First-principles data

r²SCAN predicts that an O vacancy with added NH near the interface of amorphous HfO2 on amorphous In2O3 (1.0 Å into the amorphous HfO2 from interface 1) (remark: one site in one model; the passivant doesn't stay bonded at the defect; the defect moves or rebonds away from this site; its depth differs with its charge; this method missed its lab check) has an oxygen-hydrogen bond length, charge state +6 of 0.966 angstrom, a harmonic O-H stretch wavenumber, charge state +6 of 3738 cm^-1, an anharmonic O–H stretch-mode frequency at charge state +6 of 3554 cm^-1, a harmonic ν̃(O–D) for defect charge +6 of 2722 cm^-1 and an anharmonic ν(O-D), q = +6 of 2623 cm^-1.
r2SCAN+rVV10 predicts that Al-doped monoclinic HfO2 (P21/c) with Al on 12.5% of cation sites and charge-compensating vacancies on 3.12% of O sites (epitaxial constraint: polar phase (001), biaxial strain +2%, orientation of lowest energy for this phase, 1 SQS, Hf28Al4O62) (remark: not checked against measurements; a more distorted form of the stress-free polar phase is lower) has a ΔE relative to the polar Pca2_1 film of -70.1 meV per formula unit.
r2SCAN on HSE06 geometries gives indium incorporated on the hafnium sublattice paired with zirconium incorporated on the hafnium sublattice (InHf–ZrHf) in monoclinic hafnium oxide (space group P21/c, no. 14) (charge 0, spin 1/2, about C1 symmetry, nucleus: Hf with 7 O at 2.07 to 2.18 Å, 2.07 Å from the atom with the most spin) a Voronoi atomic spin population ρ of -0.016 electrons.
ωB97X-D3(BJ) predicts that the product complex of the gas-phase protolysis Cu(dmap)2 + HI → Cu(dmap)I + Hdmap (doublet; Hdmap: 1-dimethylamino-2-propanol, dmap: 1-dimethylamino-2-propoxide) has a H-O bond distance (bond that forms during the reaction) of 0.97 angstrom and a Mayer bond order of the H–O bond formed in the reaction of 0.92.
rev-vdW-DF2 gives the reaction ZrCp2Cl* → ZrCp2* + Cl* on Si-terminated ZrSi2(021) (axes c < a < b) a d(Zr–Cl) at the transition state for the bond being cleaved of 3.22 angstrom, a ν‡ (magnitude of the imaginary frequency, fixed slab) of 90 cm^-1, a net atomic Bader charges summed over the adsorbate in the transition state of 0.19 e and a ΔE_ZPE‡ for the forward reaction of -0.01 eV.
r2SCAN with HSE06 band edges gives Fe on Al's site in Ga7AlAs8 (space group F-43m) (an ordered alloy) (remark: this method missed its lab check on levels) a zero-phonon line for electron capture in charge state 0 of 0.76 eV, a reorganization energy for electron capture by the q = 0 defect of 0.09 eV and a 300 K emission peak width (FWHM) for capture of a CBM electron by the 0 charge state of 0.16 eV.
r²SCAN predicts that an O atom (neighbours Zn at 1.90 Å (which has 3 O), Zn at 1.94 Å (4 O), Zn at 1.98 Å (4 O), Zn at 2.03 Å (4 O); 3.02 Å from the defect) at an O vacancy (charge 0; the missing O was bonded to 1 In and 3 Zn; nearest metals In at 2.1 Å, Zn at 2.2 Å, Zn at 2.5 Å, Zn at 2.7 Å and Zn at 3.1 Å) in amorphous In-Zn oxide (In:Zn = 1:5) (remark: such values missed their lab check; a learned potential made the glass; it may ionize in a larger cell) has a NQCC C_Q for ¹⁷O of 3.33 MHz and an EFG asymmetry parameter η of 0.51.
r2SCAN on r2SCAN+rVV10 geometries gives a surface Al atom (bonded to F and 4 O, and to N of the adsorbate; 1.7 Å below the adsorbate-free surface's top heavy atom) beside intact adsorbed SiMe2(NMe2)2 on amorphous Al2O3 surface with F at an areal density of 7.2 atoms/nm² (surface coverage 0.90 nm⁻²) (remark: one small patch, and a learned potential made the glass; the surface is metastable, as it has a lower form) a ground-state q_Bader(Al) of 2.51 e and a final-state Bader charge of Al, including the core-hole charge of 2.91 e.
r²SCAN gives a Ga atom (bonded to 4 O; 3.97 Å from the defect) at interstitial H (charge -1; as H on metal; nearest metals Ga at 1.5 Å, In at 2.0 Å, In at 2.8 Å, Ga at 3.1 Å and In at 3.5 Å) in amorphous In-Ga oxide (In:Ga = 1:1) (remark: such values missed their lab check; a learned potential made the glass; usually not the lowest form at this charge) a ⁷¹Ga quadrupole coupling C_Q (eQV_zz/h) of 25.7 MHz and an EFG asymmetry parameter η of 0.31.
HSE06 on r2SCAN geometries gives the recoil ejection of O from the surface of β-Ga2O3(010) (clean, reconstructed surface) (velocity given to the outermost O atom at 50° from the outward normal, random unshadowed azimuth, O-Ga bonds to the surface: 2, 1.37 nm² cell, T = 0 K) (remark: not checked against measurements) a vertical dissociation energy for removing a neutral oxygen atom at fixed geometry of 6.22 eV.
r²SCAN gives N on O's site in rutile GeO2 (space group P42/mnm) (net spin 0 μB at charge +5 and 1 μB at charge +4, in a metastable form at charge +5) (remark: it has rearranged away from the named sites; the same atoms are lower as another defect; an unsure charge correction; one charge would lose its carrier to a band; from an extrapolated curve; such barriers missed their lab check, and real ones can be far lower) a classical activation energy for electron capture at charge +5, from the CC diagram of 0.56 eV, an E_b (Marcus), electron capture, q = +5 of 0.77 eV and an activation barrier for capture of a hole at charge +4, Marcus model of 0.94 eV.
rev-vdW-DF2 gives the band of the C-C stretch of CH bonded to two C and Mg (mixed with the bend of CH bonded to two C and Mg; the higher in wavenumber of 2 such; 2 modes per cell) at the reacting site after the step O-SiMe3* + MgCp2 → O-Mg(C5H5)* + Si(C5H5)Me3 (earlier: SiMe3(NMe2) binds at O-H and loses NMe2 as HNMe2) on α-cristobalite SiO2(101) with a single-silanol density of 4.9 nm⁻² (1.6 nm² per periodic cell) (remark: not checked against measurements; the product may have lower forms) an absolute IR intensity A per cell (E-field perpendicular to the surface) of 0.1 km/mol.
r²SCAN predicts that an extra Si atom in amorphous Ta2N (relaxed from the largest voids, mean over sites) (remark: not checked against measurements; a learned potential made the glass; the glass settled further at some sites; an estimate, as the glass settled further at some sites) has a dissolution energy relative to bulk Si of -0.27 eV.
LAK ΔSCF on r2SCAN geometries predicts that an O atom (neighbours Ga at 1.90 Å (which has 4 O), In at 2.28 Å (5 O), In at 2.34 Å (6 O), In at 2.35 Å (5 O); 2.48 Å from the defect) at an O vacancy (charge 0; the missing O was bonded to 4 In; nearest metals In at 1.7 Å, In at 2.1 Å, In at 2.1 Å, In at 2.3 Å and Ga at 3.3 Å) in amorphous In-Ga-Zn oxide (In:Ga:Zn = 3:2:1) (remark: not checked against measurements; a learned potential made the glass) has an O 1s core-level binding energy shift relative to the O average in the defect-free film of -0.25 eV.
optB88-vdW on rev-vdW-DF2 geometries gives an ordered monolayer of the alcohol C8H18O (R-OH → RO* + ½ H2, R = octyl) on unfunctionalized TiN(100) (molecules packed at 4.48 per nm², 2 to a cell) (remark: this kind of calculation missed its lab check; such changes were mostly too negative; noisy by about 0.05 eV) a work function change upon coating of 0.33 eV.
HSE06 ΔSCF on r2SCAN geometries gives As on B's site next to Be on B's site in cubic BAs (space group F-43m) (charge -1, atom: As with 4 As at 2.38 to 2.43 Å, part of the defect) (remark: such values missed their lab check; one k-point can split like atoms by about 0.3 eV) an As 3d core-level binding energy shift from the defect-free crystal of -0.67 eV.
harmonic transition-state theory on r2SCAN+rVV10//rev-vdW-DF2 predicts that the reaction Si2Cl6* → 2 SiCl3* on Co/Si-terminated CoSi(100) precovered with 2.6 acac per nm² (1.56 nm² cell, acac: acetylacetonate) (remark: the same calculation in rev-vdW-DF2 missed its lab check on clean surfaces' barriers; a lower path, on which other bonds change too, may exist; the slab's lower magnetic state isn't used; may be too fast, as any rise to the separated fragments isn't counted) has a log10 k_fwd (s⁻¹) at 200 °C of -13.9, a log10 k_fwd (s⁻¹) at 300 °C of -9.4, a log10 k_fwd (s⁻¹) at 400 °C of -6.3 and a log10 of the reactive sticking probability at 300 °C, assuming no blocking by the layer of -22.0.
LAK on r2SCAN geometries gives an O atom (bonded to 3 In and 1 Zn; 3.07 Å from the defect) at interstitial H (charge -1; as H on metal; nearest metals In at 1.9 Å, In at 2.0 Å, In at 2.8 Å, Zn at 3.0 Å and In at 3.2 Å) in amorphous ternary oxide containing indium and zinc in a mole ratio of 5 to 1 (remark: such values missed their lab check; a learned potential made the glass; usually not the lowest form at this charge; includes a lasting rearrangement of the glass) a NQCC C_Q for ¹⁷O of 3.59 MHz.
r²SCAN predicts that W segregant at the Al-terminated Ir(111)/α-Al2O3(0001) coincidence interface (solute on the most compressed Ir site, one per 0.77 nm², 3:1 cell match, 30° rotation, Al2O3 strain -1.1% and -1.1%) (remark: not checked against measurements; an idealized interface, with no sites tried inside the Al2O3; the cell's two interfaces act on each other across the thin layer) has a segregation energy relative to a substitutional site in bulk Ir (negative = favorable segregation) of -0.40 eV.
rev-vdW-DF2//r2SCAN+rVV10 predicts that the ligand transfer F* + AlCl(CH3)2 → CH3* + AlFCl(CH3), which hands CH3 to a top Sn atom (originally bonded to 6 F) on SnF4(001) (1.65 nm² cell) (remark: not checked against measurements) has a binding energy of the reactant on the surface before reaction (negative if bound) of -0.70 eV, a reaction energy from the separated reactants to the separated products of -1.91 eV, an energy of reaction from the isolated reactants to the adsorbed products, without desorption of -2.82 eV and a reaction energy of the product desorption step of 0.91 eV.
HSE06 predicts that In_P near the Al2O3/InP(001) interface with In termination of the InP (7.8 Å into the InP from interface 2, the lower cation-terminated (001) face of InP against Al2O3, at a site bonded to 4 In) (remark: one site in one model; this method missed its lab check) has an ε(+2/+1) − E_VBM, InP of 0.36 eV, a thermodynamic transition level (+2/+1), energy below the conduction band edge of InP of 0.96 eV, a Fermi level above the amorphous Al2O3 VBM at which charge states +2 and +1 have equal formation energy of 1.60 eV, a conduction band minimum of amorphous Al2O3 minus the (+2/+1) charge transition level of 3.83 eV, an ε(+1/0) − E_VBM, InP of 0.59 eV and a thermodynamic transition level (+1/0), energy below the conduction band edge of InP of 0.73 eV.
r²SCAN gives layered hexagonal (held flat) AlN with Dy on 25% of the cation sites (stress-free, one quasi-random Al36Dy12N48 cell) (remark: the same calculation in HSE06 missed its lab check; 4f levels left out) a computed E_g (counting any defect levels) of 1.94 eV.
RPBE gives an fcc Cu bicrystal with Σ9 (221)[1-10] symmetric tilt grain boundaries (stretched perpendicular to the GB plane at 0 K, in-plane lattice parameters fixed, bicrystal of 80 sites, 5.1 Å minimum width, GBs 12 Å apart, energy cutoff of 450 eV, strain measured from the undoped bicrystal length, tension taken as positive) a normal stress at 13.5% strain of 9.0 GPa and a normal stress at 15% strain of 9.7 GPa.
RPBE//rev-vdW-DF2 gives the reaction CH2CHCHCH* → CHCHCHCH* + H* on Hf/N-terminated HfN(100) (remark: not checked against measurements) an energy change of the surface reaction, each species adsorbed on its own of 0.17 eV.
r2SCAN on r2SCAN+rVV10 geometries predicts that a C atom (in C4H10AlO; bonded to H, O and 2 C) of the adsorbed product of the step AlMe2(OiPr) → AlMe(OiPr)* + Me* on wurtzite (B4) ZnO with a bare (10-10) surface (surface coverage 0.75 nm⁻²) (remark: the product may have lower forms) has a ground-state q_Bader(C) of 0.47 e, a final-state Bader charge of C, including the core-hole charge of -0.59 e and a number of electrons gained by the adsorbate on core-hole formation from Bader analysis, which overestimates the charge transfer of 0.16.
optB88-vdW//rev-vdW-DF2 predicts that Ta(HI)NI3(ads) → TaNI3(ads) + HI(ads) on ε-TaN(10-11) (N termination) (remark: the same calculation in rev-vdW-DF2 missed its lab check; only an estimate, as no saddle converged) has an E_TS − E_IS, with the adsorbed reactant as initial state of 0.60 eV.
HSE06 on r2SCAN geometries gives R3m InGaZnO4 with 11.1% of the In atoms replaced by Te (1.4×10²¹ cm⁻³) (layered Ga/Zn ordering, periodically repeated neutral impurities of C_s symmetry, r2SCAN lattice of the pure host crystal, spin-orbit coupling not included) (remark: not checked against measurements; another form is close in energy, and other methods may prefer it) a rigid-band E_F − E_CBM of the pure host at equal electron concentration of 1.329 eV and a g(E_F) of the undoped host in the rigid-band model at equal electron concentration of 2e+21 per eV per cm³.
r2SCAN + T-matrix predicts that interstitial Mg in rutile SnO2 (space group P42/mnm) (charge +2) (remark: not checked against measurements; the defect's scattering is probably a little low; a charged defect's resonance can depend on the cell's size) has a frequency of the lowest phonon-scattering resonance, sharp or broad, determined from scattering phase shifts of 3.0 THz.
HISS gives Cl on O's site in amorphous Ga-Zn oxide (Ga:Zn = 1:2) (at an O site originally bonded to Ga at 1.89 Å, Zn at 1.96 Å, Zn at 2.01 Å, Zn at 2.02 Å) (remark: a learned potential made the glass; not checked against measurements; one site in one model) a Fermi level, counted upwards from the conduction band minimum, at which the ion takes two electrons and parts into a neutral O vacancy and a distant ion (charge +1) of -0.01 eV.
HSE06 on r2SCAN geometries gives an H atom (neighbours Ga at 1.61 Å (which has 3 O), Zn at 1.86 Å (3 O); nearest O at 2.76 and 2.81 Å) at an O vacancy holding two H (charge +2; as one H on metal and a hydroxyl; the missing O was bonded to 1 Ga and 3 Zn; nearest metals Ga at 1.8 Å, Zn at 1.9 Å, Zn at 2.5 Å, Ga at 3.2 Å and Zn at 3.2 Å) in amorphous ternary oxide containing gallium and zinc in a mole ratio of 1 to 5 (remark: such values missed their lab check, which had only other elements; a learned potential made the glass) a ²H QCC (C_Q) of 0.068 MHz and an EFG asymmetry parameter η of 0.28.
r2SCAN+rVV10 gives the reaction AsH3(g) + H* → AsH2* + H2(g) (exchange with a surface group; the two bonds swap partners) at a surface Ge atom on H-covered Ge(001)-2×1 (2.56 nm² cell) (remark: not checked against measurements) an E_a (relative to the adsorbed state) of 1.83 eV, a transition state energy with respect to the isolated reactants of 1.63 eV, a reverse barrier from the adsorbed products of 2.16 eV and an overall barrier height, largest energy difference between any state and a later, higher one, counting desorption of 1.83 eV.
r2SCAN+rVV10 with HSE06 band edges predicts that Bi on Sb's site in stibnite Sb2S3 (space group Pnma) (on the 4c site with 6 S neighbours at a mean 2.84 Å) (remark: spin-orbit coupling matters here, and is left out; a charge may not be stable; a lower state may be missing) has a transition level (0/2+) above E_v of 0.27 eV and a transition level (0/2+) below E_c of 1.55 eV.